- GaN, B-Be pair (B(Ga)–Be(i)), charge +1, spin 1/2, about Cs symmetry, nucleus: B with 3 N at 1.51 to 1.65 Å and 1 Be at 1.89 Å, part of the defect and with the most spin: r2SCAN on HSE06 geometries (remark: this charge is never the stable one; in a test radical the isotropic part was over 25% off the all-electron value) ¹¹B isotropic HFCC 275 MHz, ¹¹B anisotropic hyperfine constant b (A∥ = a + 2b) 34.1 MHz
- clean Ru(0001) surface, band of the up-and-down vibration of H bonded to three Ru (one mode per cell) at the reacting site after the step Pt(MeCp)Me3 → C9H15Pt* + H* (Pt(MeCp)Me3 dissociates at a C-H bond of the ring's methyl), 1.0 nm² per periodic cell: rev-vdW-DF2 (remark: such values missed their lab check in r2SCAN+rVV10; the product may have lower forms) ν̃_harm 1087 1/cm
- YAG (Al5Y3O12) [Ia-3d], Rh replacing Y (RhY): r2SCAN with HSE06 band edges ZPL (e⁻ capture at q = 0) 3.18 eV, Franck–Condon shift for electron capture at charge 0 1.29 eV, mean phonon energy ħω for electron capture at q = 0 65 meV, lower bound on the electron–phonon coupling strength (Huang–Rhys S) for electron capture at defect charge 0 19.9, configuration-coordinate crossing-point barrier for electron capture by the 0 charge state 0.69 eV, luminescence band width at 300 K for capture of an electron by the defect with charge 0 0.74 eV
- ordered Hf0.5Zr0.5O2 [Pc], La-H pair (La(Hf)–H(i)), polar orthorhombic phase, Hf and Zr in alternate (001) planes, charge -1, spin 1/2, about C1 symmetry, nucleus: Zr with 7 O at 2.03 to 2.30 Å, 3.53 Å from the atom with the most spin: DD-PBE0 on HSE06 geometries (remark: hardly checked against measurements for such a metal; this charge is never the stable one; the orbital term is left out, and may be large; the isotropic part lacks core polarization) ⁹¹Zr anisotropic hyperfine coupling constant b (A∥ = a + 2b) -0.70 MHz
- monoclinic HfO2 [P21/c], In on Hf's site next to Nb on Hf's site, charge +1, spin 1/2, about C1 symmetry, nucleus: O with 3 Hf at 2.04 to 2.19 Å, 2.71 Å from the atom with the most spin: HSE06 principal component of A(¹⁷O) with the smallest absolute value -0.54 MHz, principal component of A(¹⁷O) with the second-largest magnitude -1.00 MHz, ¹⁷O principal hyperfine coupling constant (largest in magnitude) -30.2 MHz, A_iso^core(¹⁷O) 8.22 MHz
- dimerized Ge(100) (2×1) fully covered by OH/H pairs, one per dimer, with the OH groups in line along one side of the row, surface O atom (bonded to Ge, and to Si of the adsorbate; 0.1 Å above the adsorbate-free surface's top heavy atom) beside the adsorbed product of the step O-H* + SiCl4 → O-SiCl3* + HCl, coverage = 0.78/nm2: PBEsol ΔSCF on r2SCAN+rVV10 geometries (remark: its lab check passed, but had no case like this; the product may have lower forms) O 1s core ionization energy (relative to the vacuum level of the surface with no adsorbate, calibrated using one experimental peak) 536.23 eV
- NbB2 [P6/mmm], Bi diffusion via vacancies, on the Nb sublattice, in a pair with one Nb vacancy: r2SCAN (remark: this method missed its lab check; the ideal crystal is unstable in this method) E_a for diffusion at constant c_v 5.32 eV
- reaction Hf(N(CH3)2)2Cp(NH)* → Hf(N(CH3)2)2CpN* + H* on Hf/N-terminated HfN(100): RPBE//rev-vdW-DF2 (remark: this method puts whole depositions too far uphill) reaction energy with each species adsorbed separately 0.19 eV
- O vacancy with 2 N in place of 2 O beside it near the interface of Al2SiO5 on GaN(0001), interface 1 between GaN (Ga face, (0001)) and amorphous Al2SiO5, 0.8 Å into the Al2SiO5: TASK (remark: one site in one model; involves a charge at which two N have bonded as N2 or its anion; the defect moves or rebonds away from this site; includes a wider rearrangement of the stack; an unsure charge correction; the same calculation in HSE06 missed its lab check) trap energy E_T − E_V for the +4/+3 transition, with respect to the GaN valence band 0.40 eV
- CuAu-I ordered In0.5Ga0.5As [P-4m2], Ag replacing Ga (AgGa), μ_tot(q = -1) = 1 μB, μ_tot(q = -2) = 0 μB: DD-r2SCAN (remark: such barriers missed their lab check, and real ones can be far lower) classical barrier to electron trapping by the defect in charge state -1, from configuration-coordinate curves 0.00 eV, nonradiative electron capture barrier in the Marcus approximation, charge state -1 before capture 0.00 eV, hole capture barrier from Marcus theory (initial charge state -2) 0.58 eV
- N-vacancy–2H complex near the interface of an Al2O3 overlayer on Al0.25Ga0.75N(0001), 1.5 Å from the Al2O3/Ga-face Al0.25Ga0.75N(0001) interface (interface 1), on the Al0.25Ga0.75N side: r2SCAN (remark: one site in one model; the defect moves or rebonds away from this site; its depth differs with its charge; not checked against measurements) binding energy (positive if bound) relative to 2 separate atoms of interstitial H 5.0 Å into the Al0.25Ga0.75N (Fermi level at mid-gap of Al0.25Ga0.75N) 1.65 eV
- lone Fe ad-atom directly on InAs(110), with no layer in between: r2SCAN+rVV10 (remark: the adatom is metastable, as it's lower once it enters or rearranges the surface; it lies within the top layers, so is no ordinary adatom; functionals disagree on its spin) d(ad–As), shortest, most stable site 2.43 Å, perpendicular height over the clean surface's highest atom, in the most favorable site -0.38 Å, q_Bader at the most stable adsorption site 0.49 e, absolute value of the Hirshfeld-projected spin moment on the adatom, most stable site 3.23 Bohr magnetons
- diffusive transport of indium in the bulk of iridium: r2SCAN (remark: this method missed its lab check) E_m of the substitutional In–Ir vacancy pair 2.62 eV
- the reaction AlF3* → AlF2* + F* on Al-terminated D023-ZrAl3(110): rev-vdW-DF2 aluminum-fluorine distance in the activated complex (bond being broken) 3.13 Å, magnitude of the TS imaginary frequency with the slab atoms held fixed 83 1/cm, net QTAIM charge on the adsorbate in the transition state -1.55 e, ZPE correction to E_a,fwd -0.03 eV
- rhombohedral LaAlO3 [R-3c], Hf on Al's site next to Sr on La's site, charge 0: r2SCAN (remark: such values missed their lab check) average initial-state O 1s core-level shift (CLS, binding-energy scale) from pristine bulk for 2 atoms in the shell 3.3 Å from the defect center, lower in value of the shell's 2 environments -0.14 eV, initial-state O 1s core-level binding energy shift relative to the pristine crystal for an atom 3.3 Å from the defect center (higher value of 2 inequivalent site types at that distance) 0.36 eV, initial-state ΔBE(O 1s) vs. defect-free crystal (single atom at r = 3.4 Å from defect center) 0.35 eV, initial-state ΔBE(O 1s) vs. defect-free crystal (single atom at r = 4.0 Å from defect center) -0.15 eV, initial-state ΔBE(O 1s) vs. defect-free crystal (single atom at r = 4.1 Å from defect center) -0.07 eV, initial-state ΔBE(O 1s) vs. defect-free crystal (single atom at r = 4.2 Å from defect center) -0.03 eV
- InGaZnO4 in the R3m structure with 11.1% V occupancy of the Zn positions (dopant density 1.4×10²¹ cm⁻³), Ga and Zn on separate crystal planes, periodically arranged neutral dopants, cell fixed to the undoped r2SCAN one, spin-orbit interaction omitted: LAK on r2SCAN geometries (remark: not checked against measurements; one dopant per cell can't show mixed charge states) free-electron count per dopant 1
- As vacancy decorated with 2 H near the interface of Al2O3 on an Ga-terminated GaAs(001) substrate, d = 1.7 Å into GaAs, measured from interface 1 (Al2O3 on the upper, cation-terminated (001) face of GaAs): TASK (remark: one site in one model; one charge is only metastable; includes a wider rearrangement of the stack; the same calculation in HSE06 missed its lab check) trap energy E_T − E_V for the -1/-2 transition, with respect to the GaAs valence band 1.60 eV, trap energy E_T − E_V for the -1/-3 transition, with respect to the GaAs valence band 1.66 eV
- Er-doped polar orthorhombic ZrO2 (Pca2₁) with Er on 6.25% of cation sites and charge-compensating vacancies on 1.56% of O sites, epitaxial constraint: polar phase (111), biaxial strain -2%, orientation of lowest energy for this phase, 1 SQS, Zr30Er2O63: r2SCAN+rVV10 effective coordination number of erbium 6.4, average length of bonds to Er 2.235 Å, effective coordination number of zirconium 6.7, average length of bonds to Zr 2.131 Å, effective coordination number of oxygen 3.4, average length of bonds to O 2.134 Å
- H/Si(110) at a coverage of one H on every top-layer Si atom, etch step (*Si)(*SiH)SiF2 + HF(g) + NH3(g) → (*Si)SiF3 + *SiH2 + NH3(g) (HF breaking the Si-Si chain bond, with NH3 as the proton's relay; once the site has reacted with 1 HF), A_cell = 1.25 nm²: HSE06-D3(BJ)//r2SCAN+rVV10 with a ωB97M-V cluster correction (remark: r2SCAN+rVV10 missed its lab check on barriers) E_a (from the adsorbed state) 0.90 eV
- α-cristobalite SiO2(101) with 4.9 single silanols per nm², band of the O-H stretch of weakly hydrogen-bonded OH bonded to Si (the higher in wavenumber of 2 such; one mode per cell) at the reacting site before the step O-H* + Ir(MeCp)(chd) → O-Ir(chd)* + MeCpH (chd = 1,3-cyclohexadiene), 1.6 nm² cell: PBEsol avg. bond length (stretching bonds) 0.979 Å
- the aqueous cleavage of the Ge-Si bond of GeH2(OH)-SiH3 (a cluster model of SiGe) by OH⁻ with N(CH3)4⁺, 3 further explicit waters, etchant at 1 mol/L, its parts already together, associative path: r2SCAN-D4/SMD//B3LYP-D4 (remark: this method missed its lab check; ωB97M-V's barriers for Ge and SiGe are far above those from measured etch rates) largest free energy barrier at 25 °C measured from the reactants or any preceding minimum 91.2 kJ/mol, log10 of the pseudo-first-order Eyring rate constant per bond in s⁻¹ at 25 °C and 1 mol/L preassociated etchant -3.2
- Langmuir–Hinshelwood step MoOCl4* + B* → MoOCl3* + BCl* on the (321) surface of Mo precovered with 16.2 B per nm², slab cell with a surface area of 1.11 nm²: RPBE//rev-vdW-DF2 (remark: it may split as it lands; the surface itself rearranges; the search may have missed a lower arrangement of the layer) activation energy relative to the separately adsorbed reactants 1.32 eV
- atomic Si adsorbed on Si-terminated TaSi2(10-12) precovered with 7.9 Si per nm², slab cell with a surface area of 1.53 nm²: rev-vdW-DF2 net charge of the adsorbed species by Bader analysis 0.19 e, change in work function due to adsorption -0.01 eV, top harmonic vibrational frequency of the adsorbed species 301 1/cm
- the reaction Al(CH3O)* → Al* + CH3O* on Al-terminated Al3Ta(110): rev-vdW-DF2 (remark: this method missed its lab check) activation barrier relative to the adsorbed reactant 0.27 eV